DFT results

r2SCAN+rVV10 gives Sb-121 Mossbauer data on Na2MgZnSb2 [Ibam, #72] a Sb isomer shift δ (vs. InSb) of 0.97 mm/s, an eQV_zz(Sb) of 3.58 mm/s, a zz component of the Sb electric-field-gradient tensor in its principal axis system of -8.16 ×10²¹ V/m² and a η_Q(Sb) of 0.60.